DFT results

At the r²SCAN+D3(BJ) level, the As_S defect (site 4 of 6) in ZrSn₃S₆Se₂ (#156) (substituted fraction x = 1/18) shows a lattice constant a of 3.722 Å, a lattice constant c of 23.82 Å, a mean distance from the doped site to its 3 nearest neighbours of 2.658 Å and a change in volume per atom of 0.114 %.

In experiments on BN (R3m), a = 2.504, c = 10 Å (r-BN, 298 K, X-ray structural analysis). At the r²SCAN+rVV10 level, r-BN shows a lattice constant a of 2.500 Å.